Computed values

LaScAgGa (F-43m), (110) surface, 5.1 Å thick film by hybrid DFT (HSE06) (remark: doubtful: it includes the strain energy of another functional's geometry) → surface energy 0.90 J/m2
tetragonal silver indium diselenide, (110) surface, 10.7 Å thick film by DFT (LDA) (remark: doubtful: it includes the strain energy of another functional's geometry) → surface energy 0.42 J/m2